First-principles data

Formula  Space group  System  Theory  AMSET input longitudinal modulus [GPa]
Se5S  C2/c  temperature: 600, bands: hse06, carriers: electrons, doping: 19  strained cells' stresses (r²SCAN+rVV10)  29